Calculated properties

r2SCAN meta-GGA gives W₂B (ditungsten boride) in I4/m, no. 87 a magnetic moment of 0.00 μB/atom.

Boltzmann equation in r²SCAN, with In's mass set to 69.7 predicts that monoclinic indium tantalate (temperature: 300, mass of: In, mass: 69.7) has a mean lattice thermal conductivity at 300 K by the Boltzmann equation in r2SCAN, with one element's mass changed of 12.42 W/(m K), a lattice thermal conductivity in its best direction at 300 K by the Boltzmann equation in r2SCAN, with one element's mass changed of 15.89 W/(m K), a lattice thermal conductivity in its worst direction at 300 K by the Boltzmann equation in r2SCAN, with one element's mass changed of 9.13 W/(m K), a ratio of the best direction's lattice thermal conductivity to the worst's at 300 K by the Boltzmann equation in r2SCAN, with one element's mass changed of 1.74, a mean lattice thermal conductivity with one isotope of each element at 300 K by the Boltzmann equation in r2SCAN, with one element's mass changed of 12.43 W/(m K) and a mean width of the phonons, as a share of their frequency, at 300 K by the Boltzmann equation in r2SCAN, with one element's mass changed of 1.39 %.

r²SCAN+U predicts that Cu2 Ni1 O4 in C2/c, no. 15 has a free path beyond which half of the heat is carried at 300 K by the Boltzmann equation in r2SCAN+U of 45.1 nm and a share of the heat-carrying phonons' scattering that is by four-phonon collisions at 300 K by the Boltzmann equation in r2SCAN+U of 10.0 %.

r2SCAN meta-GGA predicts that Ni1 Pd3 Si4 in P2₁/m, no. 11 has a phonon-limited resistivity at 300 K along the best direction of 13.80 μΩ cm.

r²SCAN+rVV10 gives Bi2 C1 Y4 in I4/mmm, no. 139 a density of 7.07 g/cm³, an energy above competing phases of 6 meV/atom, a cohesive energy of 5.15 eV/atom and a states at Fermi level of 0.75 per eV per atom.

r²SCAN+U gives Mg2Ti3O8 in P63mc a free path beyond which half of the heat is carried at 300 K by the Boltzmann equation in r2SCAN+U of 14.5 nm, a mean lattice thermal conductivity with one isotope of each element at 300 K by the Boltzmann equation in r2SCAN+U of 5.04 W/(m K), a share of the heat-carrying phonons' scattering that is by four-phonon collisions at 300 K by the Boltzmann equation in r2SCAN+U of 10.2 % and a rise in the lattice thermal conductivity in r2SCAN+U at 300 K with one isotope of each element of 0.8 %.

r²SCAN+rVV10 gives CuPO4 in C2/c a magnetic moment of 0.00 μB/atom.

r2SCAN meta-GGA predicts that Hf1 O4 Sn1 (111̄) in P2/c, no. 13 has an ionization potential of 7.20 eV.